crystal & space group & system & functional & remark & result \\
\hline
Hf$_3$CO$_2$ & Immm, no. 71 & - & vdW-DF-cx & - & DOS near E$_F$ (about ±0.2 eV) 0.297 states/eV per atom \\
Mo$_2$Cu & I4/mmm, no. 139 & - & r2SCAN & - & phonon-induced electrical resistivity parallel to the basal plane at 300 K 55.45 micro-ohm cm; 300 K lattice-scattering resistivity along c 54.52 micro-ohm cm; electron-phonon coupling strength λ 1.166; electron MFP at 300 K 1.975 nm \\
ZrCoNiSi$_2$ & I$\bar{4}$m2, no. 119 & uniaxially strained by -2% along [001] & HSE06 & - & theoretical band gap 0.00 eV \\
chalcopyrite-type ZnSnSb$_2$ & - & biaxial ε$_∥$ = +1.2%, (001) plane & PBEsol & without LO-TO splitting & highest Γ-point phonon frequency 198 cm-1 \\